Simulation summary

crystal	method	remark	thermochemical threshold energy at 0 K [eV]
gas-phase ion-pair formation e⁻ + NiCp(OH) → Ni(OH)⁺ + Cp⁻ + e⁻	PBE0-D3(BJ)//ωB97X-D3(BJ)	not checked against measurements	10.05
the gas-phase dissociative ionization e⁻ + MgCp(NHMe) → MgCp⁺ + NHMe + 2 e⁻	PBE0-D3(BJ)//ωB97X-D3(BJ)	not checked against measurements	9.56
gas-phase dissociative electron attachment e⁻ + RhCp(C2H4)2 → RhCp(C2H4)⁻ + C2H4	PBE0-D3(BJ)//ωB97X-D3(BJ)	not checked against measurements	0.73
the gas-phase dissociative ionization e⁻ + BCl(AsH3) → B(AsH3)⁺ + Cl + 2 e⁻	PBE0-D3(BJ)//ωB97X-D3(BJ)	not checked against measurements; the neutral has a lower form	11.80